[r²SCAN] Al1 Ni1 Rh1 Sc1 [F-43m]: absorption of a small sphere in water (400 to 700 nm) = 18 μm²/μm³, absorption of a small sphere in water (700 to 1350 nm) = 7.7 μm²/μm³
[r²SCAN] ordered CaCu2Ge0.5Si1.5 [P-4m2]: mean Bader charge (Ca) = 1.39 e, mean Bader charge (Cu) = -0.40 e, mean Bader charge (Ge) = -0.25 e, mean Bader charge (Si) = -0.32 e
[r²SCAN] In1 Ni1 Se3 Zr1 [P21/m]: states at the Fermi level per eV per atom of its element (Ni 3d) = 1.31, states at the Fermi level per eV per atom of its element (In 5s) = 0.11, states at the Fermi level per eV per atom of its element (In 5p) = 0.050, states at the Fermi level per eV per atom of its element (Zr 4d) = 0.25, states at the Fermi level per eV per atom of its element (Se 4p) = 0.22
[r2SCAN+rVV10] PdC10N2H10Cl6 [P-1]: bulk modulus = 14 GPa
[r²SCAN] Cu1 F6 Te1 [C2/c]: electron mass (along b) = 3.2 m_e, electron mass (at 2° from the normal to the bc plane) = 9.9 m_e
[r²SCAN] ScMo2Fe9 [R-3m]: states at the Fermi level per eV per atom of its element (Sc 3d) = 0.22, states at the Fermi level per eV per atom of its element (Mo 4d) = 1.20, states at the Fermi level per eV per atom of its element (Fe 3d) = 0.43
[r²SCAN] Cr1 Si1 Ta1 [Pnma]: sizes of spin moments (with spin-orbit coupling, Cr) = 2.24 μB
[r²SCAN] La2NiAg3 [Pmm2]: mean Bader basin volume (La) = 23.3 Å³, mean Bader basin volume (Ni) = 19.9 Å³, mean Bader basin volume (Ag) = 25.0 Å³
[r2SCAN+rVV10 shifted to the HSE06 gap] Rb3PmAc2Se6 [C2/m]: refractive index at 589 nm (perpendicular to the ab plane) = 2.23, refractive index at 589 nm (along b) = 2.36, refractive index at 589 nm (along a) = 2.36
[r²SCAN] AmZnPO [R-3m]: mean interband ε2 from 800 to 2500 nm = 10
[r²SCAN] N2 S3 Y4 [Pnnm]: volume = 20 Å³/atom
[r²SCAN] Cr1 Cu2 Rb1 S4 [Ama2]: formation energy = -0.8 eV/atom
[r²SCAN] Al1 Ru4 Sc5 [P4/mmm]: volume = 17 Å³/atom
[r²SCAN] CrIr3 [P63/mmc]: nearest neighbours (Cr–Ir) = 2.66 Å
[r²SCAN] C1 Fe2 Sc2 Si2 [C2/m] (remark: metallic, and in good metals electrons carry most of the heat): bulk over shear modulus = 1.69, longitudinal sound speed = 7.60 km/s, transverse sound speed = 4.37 km/s, mean sound speed = 4.85 km/s, Debye temperature = 605 K, minimum lattice thermal conductivity = 1.6 W/(m K)
[r2SCAN+U] O10 Th4 U1 [R-3m]: hole mass (in the ab plane) = 4.5 m_e